Simulation summary

compound  system  theory  remark  result
wurtzite ZnO(10-10) hydroxylated to 3.0 terminal and 3.0 bridging OH plus 3.0 adsorbed H2O per nm²  Si atom (in ClH2Si; bonded to 2 H and Cl, and to O of the surface) of the adsorbed product of the step O-H* + SiH2Cl2 → O-SiH2Cl* + HCl, at a coverage of 0.75/nm²  PBEsol ΔSCF on r2SCAN+rVV10 geometries  not checked against measurements; the product may have lower forms  ΔBE(Si 2p3/2) vs. Si bonded to 2 H and 2 Cl in SiH2Cl2(g) -2.39 eV
amorphous HfO2 surface at a coverage of 6.7 OH per nm²  Si atom (in CH3Cl2Si; bonded to C and 2 Cl, and to O of the surface) of reacted SiMeCl3 (split into CH3Cl2Si (on O) and Cl (on Hf)), at a coverage of 0.84/nm²  PBEsol ΔSCF on r2SCAN+rVV10 geometries  not checked against measurements; one small patch, and a learned potential made the glass; other products may be lower  core-level Si 2p3/2 binding-energy shift (relative to Si bonded to C and 3 Cl in gaseous SiMeCl3) -1.91 eV